{"formula": "a free-standing (001) film of 6 cation layers cut from α-PbO2-type (Pbcn) GeO2", "case": "indexed on a 4.3 × 5.3 × 4.8 Å cell, 2×1 cell, with 2 HF taken up on each face per 46 Å² cell", "xc": "r2SCAN+rVV10", "remark": "not checked against measurements", "avg. bond length of surface F (bound to 1 cation) [Å]": 1.76, "Bader charge averaged over surface F atoms with 1 cation–F bond [e]": -0.72, "mean d(M–O_2c) at the surface [Å]": 1.80, "Bader partial charge averaged over surface oxygen atoms bridging 2 cations [e]": -1.22, "mean d(M–O_3c) at the surface [Å]": 1.93, "Bader partial charge averaged over surface oxygen atoms bridging 3 cations [e]": -1.27}